Computed values

| compound | system | theory | remark | ¹⁷O C_Q [MHz] |
|---|---|---|---|---|
| a-In–Ga–Zn–O with cation ratio In:Ga:Zn = 1:2:1 | O atom (bonded to 2 In, 1 Ga and 1 Zn; 3.85 Å from the defect) at interstitial H (charge +1; as a hydroxyl; nearest metals Zn at 2.5 Å, Zn at 2.5 Å, Zn at 2.5 Å, Ga at 3.2 Å and Ga at 3.2 Å) | LAK on r2SCAN geometries | such values missed their lab check; a learned potential made the glass; the sign means little, as η is near 1 | 1.60 |